Calculated properties

Within HSE06-D3(BJ)//r2SCAN+rVV10 with a ωB97M-V cluster correction, the etch step (*Si)2SiF2 + Br2(g) → (*Si)SiBrF2 + *SiBr (Br2 breaking the Si-Si back bond; once the site has reacted with 1 F2) on Si(111) with a single fluorine atom chemisorbed on each first-layer silicon atom (lateral cell size: 1.15 nm²) (remark: not checked against measurements; an adsorbed atom starts beneath the surface) is found to have an E_ads = E(surface + reactant) − E(surface) − E(reactant) of -0.21 eV. The etch step (*O)SiF3 + HF(g) → *OH + SiF4(g) (HF breaking the last Si-O back bond; once the site has reacted with 2 HF) on α-cristobalite SiO2(101) with 4.9 × 10¹⁴ NH2 cm⁻² (lateral cell size: 1.63 nm²) was studied in rev-vdW-DF2//r2SCAN+rVV10 (remark: not checked against measurements; the surface is metastable, as it has a lower form), where its E_ads = E(surface + reactant) − E(surface) − E(reactant) equals -0.76 eV, its E(separated products) − E(separated reactants) equals 0.13 eV, its overall reaction energy at the best site identified (reactants and products both separated) equals -0.08 eV and its reaction energy ΔEr (free reactants to adsorbed products, desorption excluded) equals -0.27 eV. The reaction AsH3(g) + Cl* → AsH2* + HCl(g) (exchange with a surface group; the two bonds swap partners) at a surface Ge atom on chlorine-covered germanium (001) 2×1 surface (2.56 nm² simulation cell) was studied in RPBE//r2SCAN+rVV10 (remark: not checked against measurements), where its adsorption energy before reaction, E(adsorbed) − E(separated) equals 0.11 eV, its energy of reaction between isolated reactants and isolated products equals 0.04 eV, its E(adsorbed products) − E(separated reactants), before desorption equals 0.72 eV and its product desorption energy equals -0.67 eV. The reaction N-H* + NiCp2 → N-Ni(C5H5)* + CpH (first ligand exchange) on beta-Si3N4 (0001) surface, 6.0 NH2/nm² + 6.0 NH/nm² (1.50 nm² simulation cell) was studied in rev-vdW-DF2//r2SCAN+rVV10 (remark: not checked against measurements), where its adsorption energy before reaction, E(adsorbed) − E(separated) equals -0.44 eV and its ΔE_rxn from the separated reactants to the separated products, at the most favourable site found equals 0.30 eV.